Calculated properties

Within TASK on r²SCAN geometries, substitutional Ge_(1−x)Sb_x (Fd-3m, x = 3.12%, [Sb] = 1.4×10²¹ cm⁻³) (periodic array of neutral dopants, at the undoped r2SCAN lattice, no spin-orbit coupling, conduction band edge taken at L) (remark: not checked against measurements; the band edge that is followed isn't the host's outermost in this method) is found to have a computed undoped host band gap of 0.785 eV.
ZnO (P63mc) with Sn on 2.08% of the Zn sites (8.8×10²⁰ cm⁻³) (periodic array of neutral dopants, at the undoped r2SCAN lattice, no spin-orbit coupling) was studied in LAK on r²SCAN geometries (remark: not checked against measurements), where its computed undoped host band gap equals 1.462 eV and its computed Eg between filled and empty bands (doped supercell, sampled k-points) equals 0.658 eV.
Ge-doped GaN (P63mc, 2.08% of Ga sites substituted, 9.2×10²⁰ cm⁻³) (periodic array of neutral dopants, at the undoped r2SCAN lattice, no spin-orbit coupling) was studied in r2SCAN (remark: not checked against measurements), where its computed undoped host band gap equals 2.326 eV.
Within LAK on r²SCAN geometries, Si:Al (Fd-3m, [Al] = 3.9×10²⁰ cm⁻³, 0.781% of Si sites) (periodic array of neutral dopants, at the undoped r2SCAN lattice, no spin-orbit coupling) (remark: not checked against measurements) is found to have a computed undoped host band gap of 1.136 eV.
Within LAK on r²SCAN geometries, GaN (P63mc) with Si on 2.08% of the N sites (9.2×10²⁰ cm⁻³) (periodic array of neutral dopants, at the undoped r2SCAN lattice, no spin-orbit coupling) (remark: not checked against measurements) is found to have a computed undoped host band gap of 2.700 eV.
Within TASK on r²SCAN geometries, hexagonal GaN (P63mc) with Zn substituting for 6.25% of the Ga atoms (2.7×10²¹ cm⁻³) (periodic array of neutral dopants, at the undoped r2SCAN lattice, no spin-orbit coupling) (remark: not checked against measurements) is found to have a computed undoped host band gap of 2.987 eV.
InAs (F-43m) with Cd on 1.56% of the In sites (2.8×10²⁰ cm⁻³) (periodic array of neutral dopants, at the undoped r2SCAN+rVV10 lattice, no spin-orbit coupling) was studied in LAK on r²SCAN geometries (remark: not checked against measurements), where its computed undoped host band gap equals 0.589 eV.
P-doped SnO₂ (P42/mnm, 6.25% of Sn sites substituted, 1.7×10²¹ cm⁻³) (periodic array of neutral dopants, at the undoped r2SCAN lattice, no spin-orbit coupling) was studied in r2SCAN (remark: not checked against measurements), where its computed undoped host band gap equals 1.787 eV.
Ta-substituted InGaZnO₄ (R3m, 11.1% of the Ga sublattice, 1.4×10²¹ cm⁻³) (crystal with Ga and Zn in separate layers, periodic array of neutral dopants, at the undoped r2SCAN lattice, no spin-orbit coupling) was studied in TASK on r²SCAN geometries (remark: not checked against measurements), where its computed undoped host band gap equals 2.671 eV.
F-doped ZnO (P63mc, 2.08% of O sites substituted, 8.8×10²⁰ cm⁻³) (periodic array of neutral dopants, at the undoped r2SCAN lattice, no spin-orbit coupling) was studied in TASK on r²SCAN geometries (remark: not checked against measurements), where its computed undoped host band gap equals 2.066 eV.
Within r²SCAN on r²SCAN+rVV10 geometries, 2H-stacked WSe₂ (P63/mmc) in which rhenium substitutes for 4.17% of the tungsten atoms (impurity density 6.7×10²⁰ cm⁻³) (bulk layered crystal, periodic array of neutral dopants, at the undoped r2SCAN+rVV10 lattice, site symmetry mm2, no spin-orbit coupling) (remark: not checked against measurements) is found to have a computed undoped host band gap of 1.136 eV.
Within LAK on r²SCAN geometries, InGaZnO4 (R3m) with Al on 11.1% of the In sites (1.4×10²¹ cm⁻³) (crystal with Ga and Zn in separate layers, periodic array of neutral dopants, at the undoped r2SCAN lattice, no spin-orbit coupling) (remark: not checked against measurements) is found to have a computed undoped host band gap of 1.981 eV and a computed Eg between filled and empty bands (doped supercell, sampled k-points) of 1.981 eV.
Within HSE06 on r²SCAN geometries, substitutional Ge_(1−x)Ga_x (Fd-3m, x = 3.12%, [Ga] = 1.4×10²¹ cm⁻³) (periodic array of neutral dopants, at the undoped r2SCAN lattice, no spin-orbit coupling, conduction band edge taken at L) (remark: not checked against measurements; the band edge that is followed isn't the host's outermost in this method) is found to have a computed undoped host band gap of 0.733 eV.
Within TASK on r²SCAN geometries, B-doped GaAs (F-43m, 6.25% of Ga sites substituted, 1.4×10²¹ cm⁻³) (periodic array of neutral dopants, at the undoped r2SCAN lattice, no spin-orbit coupling) (remark: not checked against measurements) is found to have a computed undoped host band gap of 1.537 eV and a computed Eg between filled and empty bands (doped supercell, sampled k-points) of 1.342 eV.
Within HSE06 on r²SCAN geometries, 4H-SiC (P63mc) with Sb on 2.78% of the Si sites (1.3×10²¹ cm⁻³) (periodic array of neutral dopants, site beside 4 C (quasi-cubic), at the undoped r2SCAN lattice, site symmetry 3m, no spin-orbit coupling) (remark: not checked against measurements) is found to have a computed undoped host band gap of 3.137 eV.
Within LAK on r²SCAN geometries, the F-43m GaAs host with beryllium incorporated at 3.12% of the gallium lattice positions (6.9×10²⁰ cm⁻³) (periodic array of neutral dopants, at the undoped r2SCAN lattice, no spin-orbit coupling) (remark: not checked against measurements) is found to have a computed undoped host band gap of 1.414 eV.
Within TASK on r²SCAN geometries, the F-43m InP host with beryllium incorporated at 3.7% of the indium lattice positions (7.3×10²⁰ cm⁻³) (periodic array of neutral dopants, at the undoped r2SCAN+rVV10 lattice, no spin-orbit coupling) (remark: not checked against measurements) is found to have a computed undoped host band gap of 1.814 eV.
Si:B (Fd-3m, [B] = 7.7×10²⁰ cm⁻³, 1.56% of Si sites) (periodic array of neutral dopants, at the undoped r2SCAN lattice, no spin-orbit coupling) was studied in r2SCAN (remark: not checked against measurements), where its computed undoped host band gap equals 0.779 eV.
Within r2SCAN, Nb-substituted InGaZnO₄ (R3m, 11.1% of the Ga sublattice, 1.4×10²¹ cm⁻³) (crystal with Ga and Zn in separate layers, periodic array of neutral dopants, at the undoped r2SCAN lattice, site symmetry m, no spin-orbit coupling) (remark: not checked against measurements) is found to have a computed undoped host band gap of 1.749 eV.
Sn-substituted InGaZnO₄ (R3m, 25% of the Zn sublattice, 3.1×10²¹ cm⁻³) (crystal with Ga and Zn in separate layers, periodic array of neutral dopants, at the undoped r2SCAN lattice, no spin-orbit coupling) was studied in HSE06 on r²SCAN geometries (remark: not checked against measurements), where its computed undoped host band gap equals 2.996 eV and its computed Eg between filled and empty bands (doped supercell, sampled k-points) equals 1.081 eV.
Within LAK on r²SCAN geometries, ZnO (P63mc) with In on 2.08% of the Zn sites (8.8×10²⁰ cm⁻³) (periodic array of neutral dopants, at the undoped r2SCAN lattice, no spin-orbit coupling) (remark: not checked against measurements) is found to have a computed undoped host band gap of 1.462 eV.
β-Ga₂O₃ (space group C2/m) doped with 3.2×10²¹ cm⁻³ Ge (8.33% substitution on the Ga sublattice) (periodic array of neutral dopants, site beside 4 O, at the undoped r2SCAN lattice, site symmetry m, no spin-orbit coupling) was studied in HSE06 on r²SCAN geometries (remark: not checked against measurements), where its computed undoped host band gap equals 4.151 eV.
hexagonal ZnO (P63mc) with Ca substituting for 6.25% of the Zn atoms (2.6×10²¹ cm⁻³) (periodic array of neutral dopants, at the undoped r2SCAN lattice, no spin-orbit coupling) was studied in LAK on r²SCAN geometries (remark: not checked against measurements), where its computed undoped host band gap equals 1.464 eV and its computed Eg between filled and empty bands (doped supercell, sampled k-points) equals 1.628 eV.
Within HSE06 on r²SCAN geometries, N-substituted diamond (Fd-3m, N/(N+C) = 0.781%, N content 1.4×10²¹ cm⁻³) (periodic array of neutral dopants, at the undoped r2SCAN lattice, site symmetry 3m, no spin-orbit coupling) (remark: not checked against measurements) is found to have a computed undoped host band gap of 5.295 eV.
3C-SiC:Ge (F-43m, [Ge] = 1.5×10²¹ cm⁻³, 3.12% of Si sites) (periodic array of neutral dopants, at the undoped r2SCAN lattice, no spin-orbit coupling) was studied in r2SCAN (remark: not checked against measurements), where its computed undoped host band gap equals 1.720 eV and its computed Eg between filled and empty bands (doped supercell, sampled k-points) equals 1.731 eV.
Ge:In (Fd-3m, [In] = 6.8×10²⁰ cm⁻³, 1.56% of Ge sites) (periodic array of neutral dopants, at the undoped r2SCAN lattice, no spin-orbit coupling, conduction band edge taken at L) was studied in TASK on r²SCAN geometries (remark: not checked against measurements; the band edge that is followed isn't the host's outermost in this method), where its computed undoped host band gap equals 0.785 eV.
4H-SiC (P63mc) with N on 1.56% of the Si sites (7.6×10²⁰ cm⁻³) (periodic array of neutral dopants, site beside 4 C (quasi-cubic), at the undoped r2SCAN lattice, site symmetry m, no spin-orbit coupling) was studied in HSE06 on r²SCAN geometries (remark: not checked against measurements), where its computed undoped host band gap equals 3.136 eV.
W-substituted InGaZnO₄ (R3m, 11.1% of the Ga sublattice, 1.4×10²¹ cm⁻³) (crystal with Ga and Zn in separate layers, periodic array of neutral dopants, at the undoped r2SCAN lattice, site symmetry m, no spin-orbit coupling) was studied in HSE06 on r²SCAN geometries (remark: not checked against measurements), where its computed undoped host band gap equals 2.995 eV.
In₂O₃ (cubic, Ia-3) with a substitutional Ge content of 9.5×10²⁰/cm³ (3.12% of In lattice sites) (periodic array of neutral dopants, site beside 6 O, at the undoped r2SCAN lattice, site symmetry -3, no spin-orbit coupling) was studied in HSE06 on r²SCAN geometries (remark: not checked against measurements), where its computed undoped host band gap equals 2.587 eV.
3C-SiC:Al (F-43m, [Al] = 1.5×10²¹ cm⁻³, 3.12% of Si sites) (periodic array of neutral dopants, at the undoped r2SCAN lattice, no spin-orbit coupling) was studied in LAK on r²SCAN geometries (remark: not checked against measurements), where its computed undoped host band gap equals 2.134 eV.
substitutional Ge_(1−x)Te_x (Fd-3m, x = 3.12%, [Te] = 1.4×10²¹ cm⁻³) (periodic array of neutral dopants, at the undoped r2SCAN lattice, no spin-orbit coupling, conduction band edge taken at L) was studied in HSE06 on r²SCAN geometries (remark: not checked against measurements; the band edge that is followed isn't the host's outermost in this method), where its computed undoped host band gap equals 0.733 eV.
In2O3 (Ia-3) with Hf on 3.12% of the In sites (9.5×10²⁰ cm⁻³) (periodic array of neutral dopants, site beside 6 O, at the undoped r2SCAN lattice, site symmetry 2, no spin-orbit coupling) was studied in HSE06 on r²SCAN geometries (remark: not checked against measurements), where its computed undoped host band gap equals 2.587 eV.